Formula  Space group  Case  Method  Remark  Result  lab value
ZnSiTe3  R3c  -  MACE-MPA-0 (machine-learned potential)  -  frequency of the lowest Γ-point optical mode (negative values denote imaginary frequencies) 29.87 cm-1  -
Mg4ScCrO7  #194  -  PBE+U  -  highest spin magnetic moment among all atomic sites 3.000 Bohr magnetons  -
LiBO2  P21/c  -2.25% uniaxial strain along [001]  revTPSS  doubtful  directional harmonic mean hole mass ⟨1/m_h*⟩⁻¹ 2.018 mₑ  -
cubic CdSe  #216  pressure: 6 GPa  GW (G0W0 from PBE)  -  theoretical min. direct gap 1.514 eV  CdSe (zincblende, F-43m) at ambient pressure: band gap 1.7 eV (300 K)